First-principles data

Within DFT (r2SCAN), Y2Cu6Zn in No. 164 is found to have a D(EF) of 0.49 per eV per atom.

Within hybrid DFT (HSE06), Rb2IrBr2Cl4 in No. 139 is found to have a calculated Eg (direct) of 1.22 eV.